| formula | symmetry | system | functional | remark | result |
|---|---|---|---|---|---|
| 4H-SiC | - | Sc-vacancy pair (Sc_Si–V_C), on the hexagonal site of C and the quasi-cubic site of Si, net spin 0 μB at charge -1 and 1 μB at charge -2 | HISS | the spin is unsure; a lower electronic state was found; such barriers missed their lab check, and real ones can be far lower | classical electron-capture energy barrier from the crossing of the configuration-coordinate curves, initial charge -1 0.01 eV; nonradiative electron capture barrier in the Marcus approximation, charge state -1 before capture 0.01 eV |
| monoclinic HfO₂ | - | Lu-Lu pair (Lu_Hf–Lu_Hf), net spin 1 μB at charge +1 and 0 μB at charge 0 | DD-r²SCAN | the host also self-traps holes; from an extrapolated curve; such barriers missed their lab check, and real ones can be far lower | hole capture barrier Eb (classical, CCD, initial charge state q = 0) 0.01 eV; nonradiative hole capture barrier in the Marcus approximation, charge state 0 before capture 0.02 eV |
| beta-Ga₂O₃ | - | native O interstitial (Oᵢ), net spin 0 μB at charge 0 and 1 μB at charge -1, in a metastable form at charge 0 | HSE | one charge is never the lowest (negative U); one vibration describes it poorly; the host also self-traps holes; such barriers missed their lab check, and real ones can be far lower | hole capture barrier Eb (classical, CCD, initial charge state q = -1) 0.21 eV |
| monoclinic ZrO₂ | P2₁/c, no. 14 | substitutional Au on the Zr site (Au_Zr), net spin 1 μB at charge -4 and 0 μB at charge -5 | r²SCAN | it has rearranged away from the named sites; one charge is never the lowest (negative U); an unsure charge correction; the host also self-traps holes; such barriers missed their lab check, and real ones can be far lower | hole capture barrier Eb (classical, CCD, initial charge state q = -5) 2.06 eV; nonradiative hole capture barrier in the Marcus approximation, charge state -5 before capture 0.82 eV |